First-principles data

Calculations on the mean line of the regular As atoms inside the Al0.25Ga0.75As in a stack of Al0.25Ga0.75As coherently grown on (001)-oriented GaAs with HSE06 ΔSCF (remark: one small model of the interface; the alloy is an ordered stand-in; includes this model's interface dipole) yield a difference of the As 3d binding energy from that of gaseous AsH3 (the solid's counted from the valence band maximum of GaAs, and the gas's from the vacuum level) of -8.44 eV.
Calculations on the mean line of the regular As atoms inside the In0.5Ga0.5As in a stack of Al2O3 on As-terminated In0.5Ga0.5As(001) with r2SCAN ΔSCF on HSE06 geometries (remark: one small model of the interface; the alloy is an ordered stand-in) yield a difference of the As 3d binding energy from that of gaseous AsH3 (the solid's counted from the valence band maximum of In0.5Ga0.5As, and the gas's from the vacuum level) of -8.38 eV.